DFT-r2SCAN predicts that the tetragonal Cs2CaCl2I2(100) surface (space group #139) (8.1 Å thick film) has an E_vac − E_CBM of 1.14 eV.
AM05 gives the monoclinic Cd4HgS4Se(010) surface (space group #8) (8.3 Å thick film) an E_vac − E_CBM of 4.14 eV.
HISS predicts that Ta substituting for Zr in a sheet of ZrTiI4 (1 in 6) (remark: doubtful) has an E_vac − E_CBM of 3.40 eV.
DFT-PBEsol gives a sheet of CuC2NH2Br an E_vac − E_CBM of 3.69 eV.
r²SCAN+D3(BJ) gives a sheet of PtPd2Te3Se3 (space group R3) (1 layer) (remark: doubtful) an E_vac − E_CBM of 4.18 eV.
mTASK gives a (010) slab of cobaltite (cobalt sulfarsenide) (16.5 Å thick film) an E_vac − E_CBM of 4.38 eV.
DFT-HSE06 gives the trigonal In4PAsSb2(11-20) surface (space group #156) (4.4 Å thick film) an E_vac − E_CBM of 3.36 eV.
DFT-HSE06 predicts that the (11-20) surface of GaBP2 (space group P3m1) (5.2 Å film) has an E_vac − E_CBM of 5.00 eV.
DFT-r2SCAN gives the orthorhombic CaAg2GeS4(100) surface (space group #23) (16.9 Å thick film) an E_vac − E_CBM of 4.49 eV.
DFT (LDA) gives the (110) surface of In3As2Sb (space group Cmc21) (8.6 Å film) an E_vac − E_CBM of 4.21 eV.
HISS gives the orthorhombic barium vanadium sulfide(110) surface (space group #36) (5.7 Å thick film) (remark: doubtful) an E_vac − E_CBM of 3.85 eV.
AM05 gives neutral Pd_Se in a sheet of palladium selenite (supercell of 40 atoms) (remark: doubtful) an E_vac − E_CBM of 4.54 eV.
DFT-r2SCAN gives the tetragonal ZnSb2(100) surface (space group #96) (8.9 Å thick film) an E_vac − E_CBM of 4.02 eV.
HISS predicts that the (010) surface of InAl2N3 (space group Imm2) (14.6 Å film) has an E_vac − E_CBM of 3.57 eV.
DFT-r2SCAN gives the cubic PbF3(001) surface (space group #225) (13.5 Å thick film) an E_vac − E_CBM of 6.22 eV.
DFT-PBEsol gives the trigonal calcium nitride(11-20) surface (space group #164) (9.6 Å thick film) an E_vac − E_CBM of 2.22 eV.
DFT (LDA) predicts that the orthorhombic cesium iodate(100) surface (space group #31) (13.1 Å thick film) has an E_vac − E_CBM of 2.83 eV.
DFT-r2SCAN predicts that the tetragonal BeCN2(100) surface (space group #119) (8.9 Å thick film) has an E_vac − E_CBM of 1.89 eV.
DFT-r2SCAN gives the (311) surface of Mg2Si (space group Fm-3m) (17.2 Å film) an E_vac − E_CBM of 3.70 eV.
rVV10 predicts that a 2D slab of monoclinic BiRhBr6 (space group #5) (2L) has an E_vac − E_CBM of 5.12 eV.
MS0 gives the tetragonal MgZn2Te3(100) surface (space group #119) (4.4 Å thick film) an E_vac − E_CBM of 3.12 eV.
DFT-PBEsol predicts that Si_P in a sheet of germanium phosphide (1-in-18 replacement) has an E_vac − E_CBM of 5.27 eV.
r²SCAN+rVV10 predicts that a 2D slab of monoclinic Ni2Se3S (space group #12) (number of layers: 1) has an E_vac − E_CBM of 5.13 eV.
DFT-HSE06 predicts that the trigonal RbMnVBr6(11-20) surface (space group #149) (13.3 Å thick film) has an E_vac − E_CBM of 5.03 eV.
vdW-DF3-opt2 gives the monoclinic gallium(I) tetrachloroaluminate(001) surface (space group #14) (9.4 Å thick film) an E_vac − E_CBM of 2.91 eV.
vdW-DF3-opt2 gives a 2D slab of monoclinic SrCaI4 (space group #10) (number of layers: 1) an E_vac − E_CBM of 2.98 eV.
r²SCAN+D4 gives the (010) surface of Rb2Cd2OSe2 (space group C2/m) (8.5 Å film) an E_vac − E_CBM of 2.71 eV.
r²SCAN+D3(BJ) gives the orthorhombic KCO2H(100) surface (space group #63) (11.7 Å thick film) an E_vac − E_CBM of 2.40 eV.
DFT-HSE06 gives the (10-10) surface of Na3Ba3PBi2 (space group P-62m) (21.7 Å film) an E_vac − E_CBM of 2.40 eV.
HSE12s predicts that the monoclinic BaLaCuS3(010) surface (space group #11) (4.1 Å thick film) has an E_vac − E_CBM of 2.22 eV.
DFT-PBEsol predicts that the trigonal MgZn3S3Se(11-20) surface (space group #156) (5.8 Å thick film) has an E_vac − E_CBM of 3.42 eV.
DFT-r2SCAN gives neutral V_Se (site 2 of 3) in a sheet of HfSnSSe3 (supercell of 24 atoms) an E_vac − E_CBM of 5.02 eV.